Compound; System; Functional; Remark; k_L (300 K, defect conc. 1e21 cm⁻³) [W/m·K]
3C-SiC; silicon-site molybdenum, neutral, 2 unpaired electrons; r2SCAN + T-matrix and Boltzmann transport; "this method missed its lab check; leaves out scattering by the defect's spin or reorientation; may not be converged in the phonon mesh; rough, as it's largely extrapolated to long waves"; 80.7